Calculated properties

Task: estimate the DFT-HSE06 result for the vacancy-Si pair (V_O–Si_Hf) in monoclinic HfO2 in P21/c, No. 14 (charge +1, spin 1/2, on the O site with 3 Hf at a mean 2.08 Å, about C1 symmetry, nucleus: O with 4 Hf at 2.11 to 2.30 Å, 2.11 Å from the atom with the most spin) (remark: this charge is never the stable one).
Answer: isotropic ¹⁷O HFCC -12.0 MHz, A_dip(¹⁷O) (A∥ = A_iso + 2A_dip) -1.80 MHz, nuclear quadrupole coupling constant of ¹⁷O -0.61 MHz, EFG asymmetry parameter η 0.88, atomic spin population (Voronoi partitioning) 0.013 electrons and s-projected spin magnetization within the atom's PAW sphere 0.001 electrons

Task: estimate the DFT-HSE06 result for a Zn-site vacancy (V_Zn) in InGaZnO4 in P2/m, No. 10 (Ga and Zn ordered in rows, charge +1, spin 1/2, about C1 symmetry, nucleus: O with 1 O at 1.32 Å, 1 Ga at 2.03 Å and 1 Zn at 2.18 Å, 1.32 Å from the atom with the most spin) (remark: the state is in doubt).
Answer: isotropic ¹⁷O HFCC -39.8 MHz, A_dip(¹⁷O) (A∥ = A_iso + 2A_dip) -62.9 MHz, nuclear quadrupole coupling constant of ¹⁷O -13.6 MHz, EFG asymmetry parameter η 0.63, atomic spin population (Voronoi partitioning) 0.349 electrons and s-projected spin magnetization within the atom's PAW sphere 0.007 electrons

Q: What does DFT-HSE06 give for the H-F pair (H_i–F_O) in low quartz (SiO2) (charge -1, spin 1/2, about C1 symmetry, nucleus: O with 2 Si at 1.59 to 1.68 Å, 3.62 Å from the atom with the most spin) (remark: this charge is never the stable one)?
A: The isotropic ¹⁷O HFCC is -13.1 MHz, the A_dip(¹⁷O) (A∥ = A_iso + 2A_dip) is -2.80 MHz, the nuclear quadrupole coupling constant of ¹⁷O is -5.52 MHz, the EFG asymmetry parameter η is 0.16, the atomic spin population (Voronoi partitioning) is 0.023 electrons and the s-projected spin magnetization within the atom's PAW sphere is 0.002 electrons.

Q: What does DFT-HSE06 give for F on O's site next to a vacancy of Zn in wurtzite ZnO in P63mc (charge 0, spin 1/2, about C1 symmetry, nucleus: O with 4 Zn at 1.96 to 1.99 Å, 3.02 Å from the atom with the most spin)?
A: The isotropic ¹⁷O HFCC is -3.53 MHz, the A_dip(¹⁷O) (A∥ = A_iso + 2A_dip) is -5.43 MHz, the nuclear quadrupole coupling constant of ¹⁷O is -0.51 MHz, the EFG asymmetry parameter η is 0.36, the atomic spin population (Voronoi partitioning) is 0.029 electrons and the s-projected spin magnetization within the atom's PAW sphere is 0.001 electrons.

Q: What does DFT-HSE06 give for the H-vacancy pair (H_i–V_O) in HfSiO4 in I41/amd, No. 141 (charge 0, spin 1/2, about Cs symmetry, nucleus: O with 1 Si at 1.62 Å and 2 Hf at 2.10 to 2.25 Å, 5.74 Å from the atom with the most spin) (remark: this charge is never the stable one)?
A: The isotropic ¹⁷O HFCC is -20.7 MHz, the A_dip(¹⁷O) (A∥ = A_iso + 2A_dip) is -0.97 MHz, the nuclear quadrupole coupling constant of ¹⁷O is -2.97 MHz, the EFG asymmetry parameter η is 0.79, the atomic spin population (Voronoi partitioning) is 0.012 electrons and the s-projected spin magnetization within the atom's PAW sphere is 0.002 electrons.

Task: estimate the PBEsol on HSE06 geometries result for substitutional Ni on the Ga site (Ni_Ga) in β-Ga2O3 (charge -1, spin 1, on the Ga site with 6 O at a mean 2.00 Å, about Cs symmetry, nucleus: O with 3 Ga at 1.84 to 2.03 Å and 1 Ni at 2.13 Å, 2.13 Å from the atom with the most spin, mean of 2 alike).
Answer: isotropic ¹⁷O HFCC -21.6 MHz, A_dip(¹⁷O) (A∥ = A_iso + 2A_dip) -5.20 MHz, nuclear quadrupole coupling constant of ¹⁷O -2.86 MHz and atomic spin population (Voronoi partitioning) 0.056 electrons

Q: What does r2SCAN on HSE06 geometries give for the vacancy-vacancy pair (V_O–V_O) in A-La2O3 (charge +1, spin 1/2, on the O site with 6 La at a mean 2.73 Å and the O site with 4 La at a mean 2.39 Å, about Cs symmetry, nucleus: O with 6 La at 2.55 to 2.80 Å, 6.18 Å from the atom with the most spin, mean of 2 alike) (remark: in a test radical the isotropic part was over 25% off the all-electron value)?
A: The isotropic ¹⁷O HFCC is -5.29 MHz and the A_dip(¹⁷O) (A∥ = A_iso + 2A_dip) is -0.71 MHz.

Task: estimate the DD-PBE0 on HSE06 geometries result for Ge on In's site next to N on O's site in bixbyite In2O3 in Ia-3 (charge +1, spin 1/2, on the In site with 6 O at a mean 2.18 Å, about C1 symmetry, nucleus: O with 1 Ge at 1.98 Å and 3 In at 2.26 to 2.29 Å, 2.64 Å from the atom with the most spin) (remark: this charge is never the stable one).
Answer: isotropic ¹⁷O HFCC -18.4 MHz, A_dip(¹⁷O) (A∥ = A_iso + 2A_dip) -12.3 MHz, nuclear quadrupole coupling constant of ¹⁷O 3.45 MHz and atomic spin population (Voronoi partitioning) 0.069 electrons

Q: What does DD-PBE0 on HSE06 geometries give for the vacancy-vacancy pair (V_O–V_O) in cubic Y2O3 in Ia-3, No. 206 (charge +1, spin 1/2, about C2 symmetry, nucleus: O with 4 Y at 2.24 to 2.32 Å, 4.5 Å from the atom with the most spin, mean of 2 alike)?
A: The isotropic ¹⁷O HFCC is -6.84 MHz, the A_dip(¹⁷O) (A∥ = A_iso + 2A_dip) is -1.69 MHz, the nuclear quadrupole coupling constant of ¹⁷O is -0.60 MHz and the atomic spin population (Voronoi partitioning) is 0.026 electrons.

Q: What does DD-PBE0 on HSE06 geometries give for the H-C pair (H_i–C_O) in monoclinic ZrO2 (charge 0, spin 1/2, on the O site with 3 Zr at a mean 2.09 Å, about C1 symmetry, nucleus: O with 4 Zr at 2.17 to 2.31 Å, 2.91 Å from the atom with the most spin) (remark: this charge is never the stable one)?
A: The isotropic ¹⁷O HFCC is -9.18 MHz, the A_dip(¹⁷O) (A∥ = A_iso + 2A_dip) is -3.20 MHz and the atomic spin population (Voronoi partitioning) is 0.022 electrons.

Q: What does PBEsol on HSE06 geometries give for substitutional Ga on the Hf site (Ga_Hf) in HfZrO4 in Pc, No. 7 (polar orthorhombic phase, Hf and Zr in alternate (001) planes, charge -2, spin 1/2, about C1 symmetry, nucleus: O with 1 Hf at 2.01 Å, 1 Zr at 2.10 Å and 1 Ga at 2.12 Å, 2.12 Å from the atom with the most spin) (remark: this charge is never the stable one)?
A: The isotropic ¹⁷O HFCC is -46.9 MHz, the A_dip(¹⁷O) (A∥ = A_iso + 2A_dip) is -5.58 MHz, the nuclear quadrupole coupling constant of ¹⁷O is 1.88 MHz and the atomic spin population (Voronoi partitioning) is 0.047 electrons.

Task: estimate the r2SCAN on HSE06 geometries result for interstitial H in rutile TiO2 in P42/mnm (charge 0, spin 1/2, about C1 symmetry, nucleus: O with 3 Ti at 1.89 to 2.05 Å, 2.05 Å from the atom with the most spin) (remark: in a test radical the isotropic part was over 25% off the all-electron value).
Answer: isotropic ¹⁷O HFCC 1.14 MHz and A_dip(¹⁷O) (A∥ = A_iso + 2A_dip) -1.19 MHz

Q: What does r2SCAN on HSE06 geometries give for substitutional Al on the Ti site (Al_Ti) in antiferrodistortive SrTiO3 (charge 0, spin 1/2, about C1 symmetry, nucleus: O with 1 Al at 1.90 Å, 1 Ti at 1.96 Å and 4 Sr at 2.75 to 2.78 Å, 2.61 Å from the atom with the most spin) (remark: this charge is never the stable one; some of the distortion may be the host's own; in a test radical the isotropic part was over 25% off the all-electron value)?
A: The isotropic ¹⁷O HFCC is -18.2 MHz and the A_dip(¹⁷O) (A∥ = A_iso + 2A_dip) is -18.9 MHz.

Q: What does DFT-HSE06 give for a vacancy of Mg in MgO in Fm-3m (charge +1, spin 3/2, about C2v symmetry, nucleus: O with 6 Mg at 2.07 to 2.15 Å, 2.95 Å from the atom with the most spin, mean of 4 alike) (remark: HSE06, which gave the structure, may spread the hole too far)?
A: The isotropic ¹⁷O HFCC is -0.55 MHz, the A_dip(¹⁷O) (A∥ = A_iso + 2A_dip) is -1.62 MHz, the nuclear quadrupole coupling constant of ¹⁷O is -0.67 MHz, the EFG asymmetry parameter η is 0.59, the atomic spin population (Voronoi partitioning) is 0.026 electrons and the integrated p spin density inside the atomic PAW sphere is 0.024 electrons.

Task: estimate the DD-PBE0 on HSE06 geometries result for the C interstitial (C_i) in α-Al2O3 in R-3c, No. 167 (charge +3, spin 1/2, about C1 symmetry, nucleus: O with 1 C at 1.36 Å and 3 Al at 1.91 to 2.17 Å, 1.36 Å from the atom with the most spin) (remark: a lower, rearranged state exists).
Answer: isotropic ¹⁷O HFCC -35.7 MHz, A_dip(¹⁷O) (A∥ = A_iso + 2A_dip) -15.5 MHz, nuclear quadrupole coupling constant of ¹⁷O -7.62 MHz and atomic spin population (Voronoi partitioning) 0.077 electrons

Task: estimate the PBEsol on HSE06 geometries result for substitutional N on the O site (N_O) in hexagonal GeO2 (charge 0, spin 1/2, about C1 symmetry, nucleus: O with 2 Ge at 1.74 to 1.75 Å, 2.84 Å from the atom with the most spin).
Answer: isotropic ¹⁷O HFCC 0.45 MHz, A_dip(¹⁷O) (A∥ = A_iso + 2A_dip) -3.81 MHz, nuclear quadrupole coupling constant of ¹⁷O -7.15 MHz and atomic spin population (Voronoi partitioning) 0.020 electrons

Q: What does DFT-HSE06 give for F on O's site next to a vacancy of N in Si2N2O in Cmc21 (charge +1, spin 1/2, about C1 symmetry, nucleus: O with 2 Si at 1.61 to 1.63 Å, 1.61 Å from the atom with the most spin) (remark: this charge is never the stable one)?
A: The isotropic ¹⁷O HFCC is -21.7 MHz, the A_dip(¹⁷O) (A∥ = A_iso + 2A_dip) is -6.31 MHz, the nuclear quadrupole coupling constant of ¹⁷O is -5.26 MHz, the EFG asymmetry parameter η is 0.16, the atomic spin population (Voronoi partitioning) is 0.037 electrons and the s-projected spin magnetization within the atom's PAW sphere is 0.003 electrons.